{"compound": "hexagonal MoN4TiV2", "space_group": "P-6m2", "system": "on the lattice of V2MoCrN4", "method": "r²SCAN+rVV10", "density of states N(E) averaged over approximately E_F ± 0.2 eV [states/eV per atom]": 0.516}
{"compound": "tetragonal B2V3", "space_group": "P4/mbm", "system": "-0.8% biaxial strain in the (001) plane", "observed": "unstrained B2V3 (P4/mbm): a = 5.746, c = 3.032 Å, density = 5.83 g/cm³ (X-ray)", "method": "r²SCAN", "lattice parameter a [Å]": 5.660, "unit-cell parameter c [Å]": 3.024, "ρ_calc [g cm⁻³]": 5.979, "mean nearest-neighbour distance [Å]": 2.072, "minimum distance from B to its nearest neighbors [Å]": 1.775, "longest B–neighbour distance in the first coordination sphere [Å]": 1.775}
{"compound": "rhombohedral MnPt7", "space_group": "R-3m", "method": "PET-OMat-S (machine-learned potential)", "bulk modulus B_0 [GPa]": 198}
{"compound": "orthorhombic CHf2Zn", "space_group": "Cmcm", "method": "PET-OMAD-S (machine-learned potential)", "heat of formation [eV/atom]": -0.66}
{"compound": "ScGe2SbTe5", "space_group": "P3m1", "system": "at 3 GPa", "method": "evGW0@r²SCAN", "remark": "doubtful", "computed direct gap E_g,dir [eV]": 0.350}
{"compound": "LuScNb2Si2", "space_group": "Ima2", "method": "GGA-PBEsol", "remark": "doubtful: the cells may differ in a second way, such as a distortion that only some of them made, so their differences needn't come from the stated change", "ΔE relative to the P4mm configuration [meV/atom]": -6.264}
{"compound": "cubic InMn4Ti", "space_group": "F-43m", "method": "r²SCAN", "remark": "doubtful", "density of states N(E) averaged over approximately E_F ± 0.2 eV [states/eV per atom]": 0.505, "spin polarization near E_F [%]": 22.39, "isotropic shear modulus μ (Hill approximation) [GPa]": 53.02, "Young's modulus E in the Hill approximation [GPa]": 132.0, "stiffness matrix element C11 [GPa]": 149.2, "stiffness matrix element C12 [GPa]": 54.82}
{"compound": "Pb4Fe3O8I", "space_group": "P4/mmm", "system": "at 3 GPa", "method": "PBEsol+DMFT", "largest long-lived d-shell local moment in the paramagnetic state [μ_B]": 4.672, "highest instantaneous on-site magnetic moment of the d electrons [μ_B]": 4.703}
{"compound": "Mn4Ir2Co", "space_group": "R-3m", "method": "PET-OMat-S (machine-learned potential)", "bulk modulus B_0 [GPa]": 137}
{"compound": "cubic Mg3Ni", "space_group": "Pm-3m", "method": "GGA-PBEsol", "computed energy band gap [eV]": 0.00}
{"compound": "monoclinic C2F6Se", "space_group": "P21/m", "method": "r²SCAN0", "computed energy band gap [eV]": 5.37}
{"compound": "triclinic Cu2H12SiSn", "space_group": "P-1", "method": "GGA-PBEsol", "density of states N(E) averaged over approximately E_F ± 0.4 eV [states/eV per atom]": 0.125}
{"compound": "orthorhombic AgBiNi3Pd3", "space_group": "Amm2", "system": "spins alternating (001) planes", "method": "HISS", "largest local magnetic moment (spin contribution) [μ_B]": 0.980}
{"compound": "hexagonal AgNiSr2", "space_group": "P63/mmc", "system": "on the lattice of Sr2NiCu", "method": "GGA-PBEsol", "density of states N(E) averaged over approximately E_F ± 0.2 eV [states/eV per atom]": 0.755, "isotropic shear modulus μ (Hill approximation) [GPa]": 9.61, "Young's modulus E in the Hill approximation [GPa]": 26.69, "stiffness matrix element C11 [GPa]": 78.12, "stiffness matrix element C12 [GPa]": 55.55, "stiffness matrix element C13 [GPa]": 20.60}
{"compound": "Cr6CoNi", "space_group": "P-6m2", "method": "MEAM (force field)", "atomic volume [Å³/atom]": 11.8}
{"compound": "Ga6As3P2Sb", "space_group": "Cm", "method": "r²SCAN+D3(BJ)", "median energy of optical excitations [eV]": 3.555}
{"compound": "orthorhombic ordered Cd0.25Hg0.75Te", "space_group": "Pmn21", "system": "-2.25% biaxial strain in the (001) plane, other dimensions held", "method": "GAM", "strain energy [meV/atom]": 9.572, "avg. in-plane stress (+ = tension) [GPa]": -1.612}
{"compound": "VAsO5", "space_group": "P4/nmm", "system": "on the lattice of VPO5", "method": "DD-RSH-CAM", "computed direct gap E_g,dir [eV]": 5.718, "median energy of optical excitations [eV]": 10.60}
{"compound": "tetragonal Al2Fe2Ir2MnTi", "space_group": "P-4m2", "method": "WC", "magnetization M [μB/atom]": 0.38}
{"compound": "triclinic C10H7Sb3", "space_group": "P-1", "method": "r²SCAN+D3(BJ)", "remark": "doubtful", "electron effective mass m* [mₑ]": 0.66}
{"compound": "monoclinic C6H6N2OS2", "space_group": "P21", "method": "HSE06+D3(BJ)", "remark": "doubtful: it includes the strain energy of another functional's geometry", "heat of formation [eV/atom]": -0.08}
{"compound": "chalcostibite CuSbS2", "space_group": "Pnma", "method": "evGW@r²SCAN", "strong-absorption edge at α = 10 × 10⁴ cm⁻¹ [eV]": 2.025, "power reflection coefficient at 589 nm [%]": 42.06, "index of refraction at 589 nm": 4.594, "imaginary part of the refractive index at 589 nm": 0.648, "index of refraction at 193 nm": 1.976, "imaginary part of the refractive index at 193 nm": 2.085}
{"compound": "monoclinic ordered Ta0.3Nb0.7", "space_group": "C2/m", "method": "PET-MAD-S 1.6 (machine-learned potential)", "heat of formation [eV/atom]": 0.00}
{"compound": "ZrTiSi", "space_group": "Pnma", "method": "vdW-DF-cx", "density of states N(E) averaged over approximately E_F ± 0.4 eV [states/eV per atom]": 0.978}
{"compound": "sinoite (N2OSi2)", "system": "+2.4% shear strain between [100] and [010]", "method": "r²SCAN", "hole eff. mass (directional harmonic avg.) [mₑ]": 2.379, "strain energy [meV/atom]": 1.708, "shearing stress (τ) [GPa]": 1.911}
{"compound": "triclinic AgAlHg2S2Se2", "space_group": "P1", "method": "GGA-PBEsol", "remark": "doubtful: the gap is so narrow that the bands may be inverted", "hole eff. mass (directional harmonic avg.) [mₑ]": 0.852}
{"compound": "hexagonal BiTl3", "space_group": "P63/mmc", "method": "GGA-PBEsol", "density of states N(E) averaged over approximately E_F ± 0.2 eV [states/eV per atom]": 0.456}
{"compound": "monoclinic ordered Sc0.75Al0.25N", "space_group": "P21/m", "method": "HSE", "computed energy band gap [eV]": 1.30}
{"compound": "trigonal CrMo2N4Ti", "space_group": "P-3m1", "method": "HSE12s", "bulk modulus B_0 [GPa]": 342}
{"compound": "hexagonal CoFe2Ni", "space_group": "P-6m2", "method": "EAM (force field)", "isotropic shear modulus μ (Hill approximation) [GPa]": 45.90, "Young's modulus E in the Hill approximation [GPa]": 124.8, "stiffness matrix element C11 [GPa]": 215.6, "stiffness matrix element C12 [GPa]": 153.6, "stiffness matrix element C13 [GPa]": 76.81, "stiffness matrix element C33 [GPa]": 286.7}
{"compound": "orthorhombic Mn2U", "space_group": "Cmcm", "method": "r²SCAN", "heat of formation [eV/atom]": 0.27}
{"compound": "orthorhombic Cu2MnS4Ti", "space_group": "Fmm2", "method": "HISS", "electron effective mass m* [mₑ]": 0.82}